Simulation summary

Calculations on a surface Al atom (bonded to 3 O and H; 0.3 Å above the adsorbate-free surface's top heavy atom) beside intact adsorbed BH3 on clean α-Al2O3(0001) (adsorption density 0.73 nm⁻²) with PBEsol ΔSCF on r2SCAN+rVV10 geometries (remark: its lab check passed, but had no case like this; its calibration, in a metal, may not carry over) yield an Al 2p3/2 core ionization energy (relative to the vacuum level of the surface with no adsorbate, calibrated using one experimental peak) of 78.83 eV.
Calculations on a surface Al atom (bonded to 3 N, and to C and Zn of the adsorbate; 1.7 Å below the adsorbate-free surface's top heavy atom; one of 2 alike) beside intact adsorbed ZnEt2 on AlN(0001), with three F for every four top Al atoms (coverage 1.00 per nm²) with r2SCAN ΔSCF on r2SCAN+rVV10 geometries (remark: its lab check passed, but had no case like this; the slab has an unscreened polarization field; the slab's own field lowers the top's lines by roughly 0.55 eV against the substrate's; its calibration, in a metal, may not carry over; at best metastable, as a reacted form is lower; a bond of the surface opens) yield an Al 2p3/2 core ionization energy (relative to the vacuum level of the surface with no adsorbate, calibrated using one experimental peak) of 80.18 eV.
Calculations on an Al atom (in C4H10AlO; bonded to O and C, and to 2 O of the surface) of the adsorbed product of the step O-H* + AlMe2(OiPr) → O-AlMe(OiPr)* + CH4 on hydroxylated hexagonal La2O3(0001) (10.0 OH/nm²) (adsorption density 0.83 nm⁻²) with PBEsol ΔSCF on r2SCAN+rVV10 geometries (remark: its lab check passed, but had no case like this; one of several forms of this termination; the surface is metastable, as it has a lower form; its calibration, in a metal, may not carry over; the product may have lower forms; a little less sure, as it converged slowly) yield an Al 2p3/2 core ionization energy (relative to the vacuum level of the surface with no adsorbate, calibrated using one experimental peak) of 76.67 eV.
Calculations on a surface Al atom (bonded to 7 Al, and to Si of the adsorbate; 0.3 Å above the adsorbate-free surface's top heavy atom) beside the adsorbed product of the step SiHMe3 → SiMe3* + H* on bare Al(111) (coverage 0.91 per nm²) with PBEsol ΔSCF on r2SCAN+rVV10 geometries (remark: its lab check passed, but had no case like this; the product may have lower forms) yield a BE(Al 2p3/2) relative to the Fermi edge with single-line experimental calibration of 72.63 eV and a XPS chemical shift of Al 2p3/2 from the substrate component of -0.01 eV.
Calculations on an Al atom (bonded to 2 C and Cl, and to N of the surface) of intact adsorbed AlMe2Cl on amorphous Si3N4 surface bearing 4.3 F nm⁻² and 4.3 NH nm⁻² (adsorption density 0.86 nm⁻²) with r2SCAN ΔSCF on r2SCAN+rVV10 geometries (remark: its lab check passed, but had no case like this; one small patch, and a learned potential made the glass; the surface is metastable, as it has a lower form; its calibration, in a metal, may not carry over) yield an Al 2p3/2 core ionization energy (relative to the vacuum level of the surface with no adsorbate, calibrated using one experimental peak) of 77.79 eV.